* reaction of the OH⁻ anion with GeCl(OH)2–OGeH3 (model compound for GeO2) that cleaves the Ge–O linkage in water, 3 further explicit waters, etchant at 1 mol/L, associative path: ωB97M-V/SMD//B3LYP-D4 (remark: this method missed its lab check) product complex (PC) electronic energy relative to infinitely separated reactants -124.1 kJ mol⁻¹